rev-vdW-DF2 run on Ti_6 cluster adsorbed on a freestanding MoS2 monolayer with a top-side S vacancy concentration of 1/16, most stable structure located, not reacted with the substrate (remark: the same calculation in r2SCAN+rVV10 missed its lab check; each separated part has a vacancy of its own; rests on an intact structure that is metastable against reacting with the surface; the flat form isn't level) finished: cluster binding energy per atom vs. separated adatoms on the surface (positive = bound) = -1.19 eV, energy to remove one atom from the cluster as an isolated adatom = -1.18 eV, E_frag (4 + 2 atoms, fragments adsorbed) = -0.22 eV, E_frag (3 + 3 atoms, fragments adsorbed) = 0.77 eV
r2SCAN + T-matrix and Boltzmann transport run on magnesium oxide, Ni-for-Mg substitution, charge q = 0, 2S = 2, n_def = 1×10²⁰ cm⁻³ (remark: this method missed its lab check; leaves out scattering by the defect's spin or reorientation) finished: κ_lat at 300 K with the defects modeled as pure mass disorder = 46.5 W m-1 K-1, κ_L (300 K, defect IFC perturbation only) = 52.9 W m-1 K-1
r²SCAN run on amorphous In-Zn oxide (In:Zn = 1:1), Zn atom (neighbours O at 1.97, 1.98, 2.04, 2.06 and 2.15 Å; nearest metal Zn at 2.81 Å; 3.72 Å from the defect) at interstitial H (charge 0; as H on metal; nearest metals Zn at 1.8 Å, Zn at 1.8 Å, In at 3.6 Å, In at 3.6 Å and Zn at 3.6 Å) (remark: a learned potential made the glass; this form is never the stable one in HSE06) finished: s-orbital spin population in the atom's PAW sphere = -0.001 electrons, p-orbital spin population in the atom's PAW sphere = 0.000 electrons, l = 2 spin population in the atom's PAW augmentation sphere = 0.005 electrons
B3LYP-D4/C-PCM run on the fourth transition state in the aqueous cleavage of the Si-N bond of SiF3-N(SiH3)2 (a cluster model of silicon nitride) by HF with H3PO4, 3 further explicit waters, etchant at 1 mol/L, its parts already together, associative path; at this point: Si-N breaks finished: internuclear distance of the scissile Si–N bond to the leaving group = 3.284 angstrom, magnitude of the imaginary vibrational frequency = 42 1/cm
LAK on r2SCAN geometries run on InGaZnO4 in the amorphous state, In atom (neighbours O at 2.05, 2.07, 2.16 and 2.18 Å; nearest metal Ga at 3.03 Å; 2.17 Å from the defect) at an O vacancy (charge +1; the missing O was bonded to 1 In, 1 Ga and 1 Zn; nearest metals Ga at 1.7 Å, Zn at 2.1 Å, In at 2.2 Å, Zn at 2.8 Å and Zn at 3.0 Å) (remark: not checked against measurements; a learned potential made the glass; the isotropic part lacks core polarization; this form is never the stable one in HSE06) finished: A_iso(¹¹⁵In) = 257 MHz, smallest-magnitude principal value of the ¹¹⁵In hyperfine tensor = 231 MHz, intermediate-magnitude principal value of the ¹¹⁵In hyperfine tensor = 239 MHz, strongest principal hyperfine coupling to the indium-115 nucleus = 301 MHz
HSE run on V_O in TiN(001)/m-HfO2(010)/TiN(001) with 7.5 additional O/nm², 3-fold Hf-coordinated site in m-HfO2, 10.0 Å from the electrode's outermost plane at interface 1, 9.4×10¹³ cm⁻² (remark: one site in one model; not checked against measurements) finished: ΔE_f at the gate-electrode Fermi level, O2 molecules as reference = 6.09 eV, ΔE_scav for this O taking an inner N site of the electrode, with the N displaced towards or into the interface, negative if favorable = 5.51 eV, energy to transfer this site's O onto an already vacant N site of the electrode (negative if energetically favourable) = 1.34 eV, reaction energy for moving this site's oxygen atom to the nearer interface (negative = exothermic) = 3.82 eV
rev-vdW-DF2 run on Al(N(CH3)2)Cl adsorbed on Al-terminated Al3Ta(110) finished: net adsorbate charge (Bader partitioning of the electron density) = -0.38 e, work function change upon adsorption at one adsorbate per 1.4 nm² = -0.11 eV, ω_max of the adsorbate (harmonic) = 2975 1/cm
r2SCAN+rVV10//rev-vdW-DF2 run on the reaction CH3C(CH2)C(CH2)(CH3)O* → CH3C(CH2)(O)C(CH2)CH2* + H* on Ru(10-11) (remark: not checked against measurements) finished: ΔE of reaction with adsorbates at infinite separation = -0.60 eV